transition-state theory on optB88-vdW//r2SCAN+rVV10 (no better than guessing on published processes) gives the initial uptake of (1-ethyl-1,4-cyclohexadiene)(ethylbenzene)ruthenium after the inhibitor 3-hexyne (100 Pa; a full layer wherever it stays) on bare (100)-oriented TiN relative to amorphous Si$_{3}$N$_{4}$ with surface group densities of 4.3 nm⁻² for NH$_{2}$ and 4.3 nm⁻² for NH (precursor gas at 10 Pa) (remark: r2SCAN+rVV10 missed its lab check on sticking probabilities; first steps on ideal surfaces, not a film's selectivity; one patch of a glass that a learned potential made; the limits are for a further step that takes 1 s or no time; the slab has a lower form; this approach missed its lab check on selectivity; uptake on Si3N4 is rough; uptake on TiN(100) may be too low) a lower limit of log10 of the uptake rate on TiN(100) over that on Si3N4 (150 °C) of -32.4, a lower limit of log10 of the uptake rate on TiN(100) over that on Si3N4 (250 °C) of -25.9, a lower limit of log10 of the uptake rate on TiN(100) over that on Si3N4 (350 °C) of -21.5, a upper limit of log10 of the uptake rate on TiN(100) over that on Si3N4 (150 °C) of -25.8, a upper limit of log10 of the uptake rate on TiN(100) over that on Si3N4 (250 °C) of -22.1 and a upper limit of log10 of the uptake rate on TiN(100) over that on Si3N4 (350 °C) of -19.4.